First-principles data

Compound, Space group, Method, Theoretical band gap [eV]
inverse spinel magnesium thioindate, "Imma, no. 74", hybrid DFT (HSE06), 2.00
cubic Rh2HfLi, "Fm-3m, no. 225", DFT (PBEsol), 0.00